Computed values

Q: What does HISS give for H interstitial in low-density amorphous InGaZnO4 (5.53 g/cm³) (remark: a learned potential made the glass; not checked against measurements)?
A: The sample-to-sample standard deviation of the transition level ε(+1/-1) between the lowest-energy sites of the respective charge states, with only the hydride counted at q = -1 is 0.09 eV.

Q: What does r2SCAN+rVV10 give for CH2F2 on an a-SiO2 surface with an OH density of 4.1 nm⁻² (coverage 0.69 per nm², intact) (remark: one small patch, and a learned potential made the glass; the surface is metastable, as it has a lower form)?
A: The minimum H-bond length, surface O-H···F (H···acceptor distance) is 2.00 Å, the largest change in C-F bond length on adsorption is 0.013 Å and the largest change in C-H bond length on adsorption is -0.003 Å.

Task: estimate the rev-vdW-DF2 result for an ordered monolayer of the carboxylic acid C13H26O2 (R-COOH → RCOO* + ½ H2, R = dodecyl) on (111) face of bare silver (5.56 molecules per nm², 2 per cell) (remark: not checked against measurements).
Answer: average reaction energy per adsorbate (uncoated surface and gas as reference, negative = favourable) -1.21 eV, reaction energy per unit area relative to the uncoated surface and gas-phase molecules (negative = favorable) -6.7 eV/nm² and bare-substrate work function 4.77 eV

Q: What does r2SCAN+rVV10//rev-vdW-DF2 give for the bond scission of adsorbed CH3C that gives CH2C* and H* on iridium (111) (remark: the same calculation in rev-vdW-DF2 missed its lab check)?
A: The reaction barrier measured from the adsorbed reactant is 0.85 eV.

Q: What does r2SCAN ΔSCF on r2SCAN+rVV10 geometries give for a surface O atom (bonded to 2 Hf, and to Ta of the adsorbate; 0.6 Å below the adsorbate-free surface's top heavy atom) beside intact adsorbed TaCl5 on surface-hydroxylated m-HfO2(-111) (2.3 OH_t and 2.3 OH_br per nm²) (coverage 0.76 per nm²) (remark: its lab check passed, but had no case like this; a bond of the surface opens)?
A: The O 1s core ionization energy (relative to the vacuum level of the surface with no adsorbate, calibrated using one experimental peak) is 535.89 eV, the XPS chemical shift of O 1s from the substrate component is 0.68 eV, the O 1s CLS in the initial-state approximation, relative to the substrate peak is 0.78 eV and the final-state contribution to the O 1s core-level shift relative to the substrate peak is -0.10 eV.

Task: estimate the PBEsol ΔSCF on r2SCAN geometries result for Ca substituting for Ga (Ca_Ga) in monoclinic Ga2O3 (charge -1, on the Ga site with 6 O at 1.94 to 2.07 Å, atom: O with 2 Ga at 1.79 Å and 1 Ca at 2.16 Å, 2.2 Å from the defect) (remark: such values missed their lab check).
Answer: ΔEB(O 1s) relative to the same site in the perfect lattice -1.02 eV and O 1s core-level binding energy shift relative to the average over O sites in the perfect crystal -0.91 eV

Q: What does optB88-vdW//rev-vdW-DF2 give for the dissociation of adsorbed HCOOH into adsorbed COOH and H on Ru(0001) with 1.3 preadsorbed ethylbenzene molecules per nm² (1.59 nm² cell, PhEt: ethylbenzene) (remark: not checked against measurements)?
A: The surface reaction energy ΔE, each adsorbate in its own cell is -0.98 eV.

Task: estimate the r2SCAN + a Boltzmann size-effect model result for AlB2-type TaB2 (P6/mmm) ((10-11) top surface, current along [-12-10], single crystal with fully diffuse surfaces) (remark: not checked against measurements; its bulk resistivity comes from a calculation that missed its lab check).
Answer: film resistivity ρ at t = 5 nm, T = 295 K 17.6 μΩ cm, film resistivity ρ at t = 10 nm, T = 295 K 14.6 μΩ cm and film resistivity ρ at t = 20 nm, T = 295 K 13.1 μΩ cm

Task: estimate the PBEsol result for randomly placed Ti vacancies in TiSi2 (Fddd) (11.9 per 100 lattice sites, or 36% of the Ti sites).
Answer: smallest nearest-neighbour separation between titanium atoms 2.90 Å, minimum interatomic distance r_min for Ti-Si pairs 2.45 Å and smallest nearest-neighbour separation between silicon atoms 2.32 Å

Task: estimate the r2SCAN+rVV10//rev-vdW-DF2 result for the reaction SiOCH(CH2N(CH3)2)(CH3)* → dmap* + Si* on Ni/Si-terminated NiSi(010) (axes b < a < c) (dmap: 1-dimethylamino-2-propoxide) (remark: not checked against measurements).
Answer: surface reaction energy ΔE, each adsorbate in its own cell -0.41 eV

Q: What does rev-vdW-DF2 give for RhH(CO)4(g) + 2 H2O2(g) → Rh(s) + 4 CO2(g) + (5/2) H2(g) (remark: this method missed its lab check, putting depositions too far uphill)?
A: The electronic contribution to the reaction energy is -7.67 eV, the reaction Gibbs energy at 200 °C with all gaseous species at partial pressures of 1 bar is -9.61 eV, the reaction Gibbs energy at 300 °C with all gaseous species at partial pressures of 1 bar is -9.94 eV and the reaction Gibbs energy at 400 °C with all gaseous species at partial pressures of 1 bar is -10.27 eV.

Q: What does transition-state theory on rev-vdW-DF2//r2SCAN+rVV10 give for the reaction MoCl5 → MoCl4* + Cl* at a full inhibitor layer of aniline (bound by aniline → C6H6N* + ½ H2; 3.4 per nm²) on bare WC(0001), ending in W (0.88 nm² cell, gas at 10 Pa) (remark: not checked against measurements; each molecule is taken to wait as the bound ion; from a constrained structure, not a true saddle; other bonds change too; the top may be a constrained point on the way into the layer; with estimated vibrations)?
A: The log10 of the rate constant of the reverse reaction in s⁻¹ at 400 °C is -7.4.

Task: estimate the r2SCAN on r2SCAN+rVV10 geometries result for a Zn atom (bonded to 2 C, and to N of the surface) of intact adsorbed ZnEt2 on β-Si3N4(0001) surface with 6.0 NH2 and 6.0 NH groups per nm² (coverage 0.67 per nm²).
Answer: ground-state Bader charge of Zn 0.82 e, Bader atomic charge q(Zn) in the core-hole final state, hole charge counted 1.37 e and core-hole-induced increase in the adsorbate's Bader electron count (overestimates CT) 0.13

Q: What does r2SCAN+rVV10 give for a regular Si–O bond near the a-SiO2/a-InGaZnO4 interface (model 2) (2.1 Å into the amorphous SiO2 from interface 1, total charge 0, reaction: Si-O + a free H atom → Si• + H-O) (remark: one path at one site in one model; an end point may not be fully relaxed; the path dips below its end; not checked against measurements)?
A: The energy of the final state relative to the neutral site alone and a free H atom is 0.29 eV.

Task: estimate the ωB97M-V//ωB97X-D3(BJ) result for gaseous Ir(NMe2)2 (name: bis(dimethylamido)iridium) (remark: not checked against measurements; spin-contaminated).
Answer: vertical IE 7.37 eV

Task: estimate the ωB97M-V/SMD//B3LYP-D4 result for the breaking of the Si-O bond in a cluster model of SiO2, Si(OSiH3)2Cl-OSiH3, on reaction with HF in the aqueous phase (3 further explicit waters, etchant at 1 mol/L, associative path) (remark: this method missed its lab check).
Answer: gas-phase electronic contribution to the activation free energy at 25 °C 5.6 kJ mol⁻¹, continuum solvation term of the activation Gibbs energy ΔG‡ at 25 °C -22.9 kJ mol⁻¹, ZPE part of the Gibbs barrier (25 °C) 7.7 kJ mol⁻¹, thermal enthalpy term ΔH‡_therm of the Gibbs energy of activation at 25 °C -3.3 kJ mol⁻¹ and entropic contribution (−TΔS‡) to the Gibbs free energy of activation at 25 °C 65.5 kJ mol⁻¹